DFT results

At the DD-r2SCAN level, Pd on Si's site in beta-Si3N4 (P63/m) (net spin 1 μB at charge -3 and 0 μB at charge -4) (remark: an unsure charge correction; such values missed their lab check) shows a vertical emission energy if radiative (electron capture at charge -3) of 0.20 eV, a vertical photoionization energy (electron release from charge -4) of 3.01 eV, a vertical emission energy if radiative (hole capture at charge -4) of 3.95 eV and a vertical photoionization energy (hole release from charge -3) of 6.75 eV.

At the transition-state theory on ωB97M-V//r2SCAN+rVV10 level, the reaction O-[C6H15Si]* + MoO2Cl2 → O-MoOCl2(O[C6H15Si])* at a full inhibitor layer of butyl(dimethylamino)dimethylsilane (bound by SiMe2(nBu)(NMe2) + H* → SiC6H15* + C2H7N; 2.7 per nm²), less one molecule per cell, on amorphous Al2O3 with 7.2 OH per nm² (1.11 nm² cell, gas at 10 Pa) (remark: not checked against measurements; an unconfirmed saddle; one patch of a glass that a learned potential made; the reference layer relaxed to a lower form; the slab has a lower form; with estimated vibrations) shows a log10 of the rate constant of the reaction from the adsorbed state in s⁻¹ (400 °C) of 3.5.

At the rev-vdW-DF2 level, the reaction Al(C2H5)Br2* → AlBr2* + C2H5* on Al-terminated γ-TiAl(110) (remark: this method missed its lab check) shows an activation barrier from the adsorbed reactant of 0.28 eV and an energy of the transition state relative to the gas-phase reactant of -1.59 eV.

At the rev-vdW-DF2 level, the reaction CF3C(O)CC(O)CF(O)O* → CF3C(O)CCO* + OCFO* on Cu(111) shows a C-C distance in the transition state (breaking bond) of 1.93 Å, a magnitude of the transition state's imaginary frequency (rigid slab) of 540 cm-1, a net Bader charge on the adsorbate in the transition state of -1.81 e and a zero-point correction to the forward barrier of -0.05 eV.

According to PBEsol ΔSCF on r2SCAN+rVV10 geometries, a C atom (bonded to H, 2 C and Ru; one of 7 alike) of intact adsorbed Ru(EtCp)2 on Ru(0001), with a quarter layer of O in hcp hollows (2×2) (coverage 0.99 per nm²) (remark: not checked against measurements; the hole is probably overscreened in this small cell) has a core-level C 1s binding-energy shift (relative to C bonded to H, 2 C and Ru in gaseous Ru(EtCp)2, 1.43, 1.43 and 2.18 Å from its heavy neighbours, after adding the adsorbate-free surface's work function) of 0.04 eV.

At the r²SCAN level, a suspended (100)-oriented film, 1.14 nm in thickness, of Rh (Fm-3m, No. 225) (6 layers of atoms, upper face decorated with ordered hydrogen adatoms at an areal density of 6.9 nm⁻²) (remark: this method missed its lab check on elements' work functions) shows a work function (mean of the top and bottom faces) of 5.25 eV.

At the HSE06 on r2SCAN geometries level, an O atom (bonded to 1 In and 2 Ga; 3.04 Å from the defect) at interstitial H (charge -1; as a hydroxyl; nearest metals Ga at 2.3 Å, Zn at 2.6 Å, Ga at 2.7 Å, Ga at 3.0 Å and In at 3.6 Å) in reduced-density amorphous InGaZnO4 (ρ = 5.24 g cm⁻³) (remark: such values missed their lab check; a learned potential made the glass; metals trap two of the electrons, and in HSE06 such forms are almost never as stable as charge +1) shows a quadrupole coupling C_Q of ¹⁷O of 5.30 MHz.

At the harmonic transition-state theory on RPBE//rev-vdW-DF2 level, the reaction IrHF5* → IrF5* + H* on Ir(111) shows a log10 of the forward rate constant in s⁻¹ (200 °C) of 12.2, a log10 of the forward rate constant in s⁻¹ (300 °C) of 12.5, a log10 of the forward rate constant in s⁻¹ (400 °C) of 12.7 and a log10 of the backward rate constant in s⁻¹ (300 °C, per site at unit coverages) of 9.6.